rev-vdW-DF2 predicts that the band of the antisymmetric Si-N stretch of N bonded to Hf and two Si (one mode per cell) at the reacting site after the step N-H* + N-Hf(NH2)3* → (N)2Hf(NH2)2* + NH3 (earlier: HfCl4 binds at N-H and loses Cl as HCl, then NH3 replaces the grafted group's Cl with NH2, releasing HCl (three times)) on NH2/NH-terminated β-Si3N4(0001) (6.0 NH2 nm⁻², 6.0 NH nm⁻²) (1.5 nm² supercell) (remark: the product may have lower forms) has a d_avg of the bonds involved in the stretching mode of 1.684 Å.
rev-vdW-DF2 gives the band of the C-C stretch of CH bonded to two C and Hf (mixed with the bend of CH bonded to two C and Hf; the higher in wavenumber of 2 such; 4 modes per cell) at the reacting site before the step O-Hf(C5H5)2Cl* + H2O → O-Hf(C5H5)2(OH)* + HCl (earlier: HfCp2Cl2 binds at O-H and loses Cl as HCl) on α-cristobalite SiO2(101) surface with 4.9 single silanol groups per nm² (1.6 nm² supercell) a d_avg of the bonds involved in the stretching mode of 1.421 Å.
r2SCAN+rVV10 predicts that the band of the C-C stretch of CH bonded to two C and Ru (mixed with the skeletal bend at Ru bonded to two C and 9 Ru; bend of CH bonded to two C and Ru; the 3rd highest in wavenumber of 4 such; one mode per cell) at the reacting site after the step C5H5* → C5H4* + H* (earlier: Cp is adsorbed alone) on bare Ru(0001) (1.0 nm² cell) (remark: the product may have lower forms) has a d_avg of the bonds involved in the stretching mode of 1.462 Å, a Cartesian IFC between the bonded atoms in the bond direction of 21.5 eV/Å² and a participation of the named motion in the band of 52 %.
r2SCAN+rVV10 gives the band of the antisymmetric C-H stretch of CH3 bonded to S (2 modes per cell) at the reacting site after the step OH* + MeSO3H → O3SMe* + H2O on hydroxylated monoclinic HfO2(-111) with terminal and bridging OH densities of 2.3 and 2.3 nm⁻² respectively (1.3 nm² supercell) (remark: the product may have lower forms) a d_avg of the bonds involved in the stretching mode of 1.089 Å and a Cartesian IFC between the bonded atoms in the bond direction of 31.4 eV/Å².
r2SCAN+rVV10 predicts that the band of the Si-O stretch of O bonded to three Al and Si (mixed with the symmetric Al-O stretch of O bonded to three Al and Si; one mode per cell) at the reacting site after the step SiMe3(NMe2) → SiMe3* + NMe2* on clean alpha-Al2O3 (0001) (1.4 nm² supercell) (remark: other bonds also changed, which the equation doesn't show; the product may have lower forms) has a d_avg of the bonds involved in the stretching mode of 1.769 Å and a Cartesian IFC between the bonded atoms in the bond direction of 9.1 eV/Å².
r2SCAN+rVV10 predicts that the band of the Ge-H stretch of GeH2 bonded to Ge (mixed with the antisymmetric Ge-H stretch of GeH2 bonded to two Ge; the higher in wavenumber of 2 such; one mode per cell) at the reacting site after the step Ge2H6(g) → Ge2H5* + H* (at the two atoms of one dimer (bare Si and bare Ge)) on (2×1) reconstruction of clean Si(001) (2.4 nm² supercell) (remark: the product may have lower forms) has a d_avg of the bonds involved in the stretching mode of 1.530 Å, a Cartesian IFC between the bonded atoms in the bond direction of 16.0 eV/Å² and a participation of the named motion in the band of 58 %.